DFT results

pyrite-type germanium dioxide / r²SCAN+rVV10 / compression modulus: 287 GPa [experiment: GeO2 (rutile type, P42/mnm): bulk modulus 250 GPa]
Hf2Zn (I4/mmm) / r2SCAN meta-GGA / compression modulus: 118 GPa
Rb2Te2 (P-62m) / r2SCAN meta-GGA / compression modulus: 13 GPa
AgCu2SbTe4 (I-42m) / r²SCAN+rVV10 / compression modulus: 53 GPa